Calculated properties

tetragonal Li2VOF3 in No. 76
functional: PBE+U
average volume per atom: 10.9 Å3/atom

tetragonal WPt3 in No. 139, -2.25% biaxial strain in the (001) plane
functional: EAM (force field)
average volume per atom: 15.8 Å3/atom

monoclinic Ge8S2Se5Te in No. 6
functional: rev-vdW-DF2
average volume per atom: 23.6 Å3/atom

tetragonal LuScO3 in No. 140
functional: DFT-r2SCAN
average volume per atom: 12.1 Å3/atom